{"formula": "tetragonal Ca2IrAgC", "sg": "P4/mmm", "case": "Pb dopant on an Ag site, sublattice concentration 1/6", "xc": "vdW-DF2", "remark": "doubtful: it includes the strain energy of another functional's geometry", "energy of substitution [eV]": 0.3}